DFT results

PBEsol on rescaled r²SCAN geometries predicts that cleavage along a (10-10) plane doped with B at Al sites in aluminium nitride (AlN) (space group P63mc, no. 186) (B4 structure, planar density of boron atoms 1.62/nm², equivalent to 1 in 4 primitive cells of the plane, zero net cell charge, atomic layers 1.79 Å apart at the cleavage plane, each half ending in Al and N) (remark: not checked against measurements) has a change in the rigid work of separation per B atom (from the pure crystal's) of -0.19 eV, a peak traction (in rigid separation, estimated at r2SCAN's peak opening) of 42.5 GPa and a relative change in the peak traction (from the pure crystal's, estimated at r2SCAN's peak opening) of 1.1 %.